| Crystal | Symmetry | System | Theory | Remark | Result |
|---|---|---|---|---|---|
| Hg3SeTe2 | Imm2 | (010) slab, 13.6 Å thin film | r2SCAN | - | VBM depth below vacuum 5.1 eV |
| GaPd2BaSb | P4/nmm | (100) slab, 9.3 Å thin film | PBEsol | - | density of states within about 0.2 eV of the Fermi energy 0.617 states/eV per atom |
| MnPt14Pd | P4/mmm | neutral Pd-on-Pt antisite (site 2 of 5), 32-atom cell | BEEF-vdW | - | density of states within about 0.4 eV of the Fermi energy 1.351 states/eV per atom; spin polarisation of the electronic states near the Fermi level 5.89 %; total magnetic moment per cell 10.79 Bohr magnetons; largest atomic spin magnetic moment 3.858 Bohr magnetons |
| AlAu2Zr | P63/mmc | (10-10) slab, 7.6 Å thin film | PBEsol | - | work function Φ 4.3 eV |
| MnP-type PtSi | - | point defect Nb(Si), on 1 of 16 sublattice sites | HSE12s | - | density of states within about 0.4 eV of the Fermi energy 0.206 states/eV per atom |
| matlockite-type BaFCl | P4/nmm | - | PBEsol | - | theoretical widest band gap in the vicinity of the Fermi level 5.225 eV; theoretical electronic gap between occupied and empty levels 5.225 eV |
| Ni3PtFe3Mn | P4mm | (110) slab, 5.5 Å thin film | r2SCAN | - | surface energy 2.2 J m-2 |
| Zn4Ba3Ge2 | C2/m | (010) slab, 8.8 Å thin film | r²SCAN+SOC | - | work function Φ 2.6 eV |
| Co3RuLa2 | P63/mmc | point defect Ir(Ru), on 1 of 6 sublattice sites | r2SCAN | - | density of states within about 0.4 eV of the Fermi energy 1.201 states/eV per atom |
| CuZr4C2N | R-3m | neutral point defect v(C), 32-atom simulation cell | r2SCAN | - | average outward displacement of the defect's nearest neighbors 0.066 Å |
| Cu5Ge | C2/m | (100) slab, 7.6 Å thin film | SevenNet-0 (machine-learned potential) | - | surface energy 1.4 J m-2 |
| ordered FeS0.5Se0.5 | P4mm | point defect Br(S), on 1 of 8 sublattice sites | r²SCAN+rVV10 | doubtful: the cells may be in different spin or electronic states, so their differences needn't come from the stated change | average of the 4 shortest interatomic distances from the doping site 2.636 Å |
| Al3MoSc4 | I4/mmm | neutral point defect v(Al) (8-fold site), 32-atom simulation cell, with respect to the elemental phases | r2SCAN | - | E_form 2.4 eV |
| V2S | P4/nmm | 2D sheet, number of layers: 3 | rVV10 | - | density of states within about 0.2 eV of the Fermi energy 0.808 states/eV per atom |
| UHg2 | P6/mmm | (10-10) surface, 4.4 Å film | LDA | - | magnetic moment per atom 1.2 Bohr magnetons per atom |
| Ga4Sc3Ge2 | P-62m | (10-10) slab, 11.9 Å thin film | r2SCAN | - | average nearest-neighbor distance 2.632 Å; film thickness t from the outermost nuclear positions 10.30 Å; closest atom–atom distance 2.570 Å |
| ordered Sn0.125Ge0.125Si0.75 | Pmm2 | neutral point defect v(Sn), 32-atom simulation cell | LDA | doubtful | total magnetic moment per cell 0.004 Bohr magnetons |
| W2SrBaO8 | I-4 | - | PBE0 | - | theoretical bandgap 6.9 eV |
| ScAg3P2O8 | C2/m | - | r2SCAN | - | cell volume per atom 13 Å3/atom |
| Zn2BeS3 | Imm2 | (010) slab, 11.0 Å thin film | LDA | - | VBM depth below vacuum 6.2 eV |
| AlGa3Zr3 | C2/m | - | PET-MAD-S 1.6 (machine-learned potential) | - | shear modulus (VRH average) 69.35 GPa; Young's modulus (Voigt–Reuss–Hill average) 172.3 GPa; Poisson's ratio (Hill) 0.242; longitudinal wave velocity of the polycrystalline aggregate 5.607 km/s; shear sound speed (polycrystalline) 3.270 km/s; elastic-constant Debye temperature TD 407.2 K |
| Fe4Ge | I4/m | (110) slab, 13.1 Å thin film | PBEsol | - | magnetic moment per atom 1.7 Bohr magnetons per atom |
| Zn3MgSTe3 | Amm2 | - | SCAN+rVV10 | - | theoretical widest band gap in the vicinity of the Fermi level 0.813 eV; theoretical electronic gap between occupied and empty levels 0.813 eV |
| K3TaSe2Po2 | Fmm2 | W substituting for Ta, 1 in 4 | r²SCAN+rVV10 | doubtful: it includes the strain energy of another functional's geometry | substitution energy 2.3 eV |